{"formula": "Al₂GaN₂As", "sg": "P3m1, No. 156", "case": "cadmium replacing aluminum (site 3 of 4), substituted fraction x = 1/16", "xc": "DFT (LDA)", "remark": "doubtful: it includes the strain energy of another functional's geometry", "substitutional energy [eV]": 2.18}
{"formula": "W₃Te₄", "sg": "R3̄, No. 148", "xc": "PET-OMat-S (machine-learned potential)", "modulus of rigidity (Hill average) [GPa]": 17.50, "E_Hill [GPa]": 46.22, "C11 [GPa]": 64.46, "C12 [GPa]": 26.09, "C13 [GPa]": 35.88, "C33 [GPa]": 61.83}
{"formula": "Fe5CoNi4", "sg": "P4/m", "case": "(101) surface, 8.9 Å film", "xc": "DFT (r2SCAN)", "density of states within about 0.2 eV of the Fermi energy [states/eV per atom]": 0.704, "electron spin polarization in an energy window around E_F [%]": -59.20, "largest local magnetic moment (spin contribution) [μB]": 3.211}
{"formula": "Li2O", "case": "(311) film, about 14 Å thick, with Cu for the outermost Li", "xc": "hybrid DFT (HSE06)", "electron affinity χ [eV]": 1.02}
{"formula": "Zr₄HfSSe₉", "sg": "Cm, No. 8", "xc": "PET-MAD-S 1.6+D3(BJ) (machine-learned potential)", "heat of formation [eV atom⁻¹]": -1.60}
{"formula": "MgHfIr2", "sg": "Fm-3m", "case": "(110) surface, 11.2 Å film", "xc": "DFT (r2SCAN)", "surface energy γ [J m-2]": 2.32}
{"formula": "Al₂Rh₃Mo", "sg": "P4/mmm, No. 123", "xc": "r²SCAN+rVV10", "density of states within about 0.2 eV of the Fermi energy [states/eV per atom]": 0.342}
{"formula": "MnLa₄OS₆", "sg": "P6₃mc, No. 186", "case": "neutral sulfur vacancy defect (5-fold site), 24-atom host supercell", "xc": "hybrid DFT (HSE06)", "remark": "not the ground state", "computed gap between the highest occupied and lowest unoccupied levels [eV]": 0.641, "total magnetic moment per cell [μB]": 10, "largest local magnetic moment (spin contribution) [μB]": 4.534}
{"formula": "Al₄In₂AsSb₅", "sg": "P1, No. 1", "case": "neutral antisite arsenic on the antimony sublattice (site 1 of 5), 24-atom host supercell", "xc": "DFT (r2SCAN)", "average outward movement of the atoms coordinating the defect site [Å]": -0.128, "maximum host-atom displacement Δr_max [Å]": 0.180}
{"formula": "ordered ZrSi₀.₂₅Ge₁.₇₅", "sg": "Cm, No. 8", "xc": "SevenNet-l3i5 (machine-learned potential)", "heat of formation [eV atom⁻¹]": -0.60}
{"formula": "Ba2Cu4GeSb3", "sg": "C222", "case": "Bi substituting for Sb (4-fold site), 1 in 9", "xc": "PET-OMat-S (machine-learned potential)", "substitutional energy [eV]": 0.41}
{"formula": "NiPt₃Fe₂", "sg": "P4/mmm, No. 123", "case": "(1 1 0) slab, slab thickness = 7.6 Å", "xc": "DFT-PBEsol", "computed bandgap [eV]": 0.00}